Computed values

We ran SCAN on TiO in Fm3̄m, No. 225 (remark: doubtful: it includes the strain energy of another functional's geometry) and found that its energy relative to the C2/m structure is 262.8 meV/atom.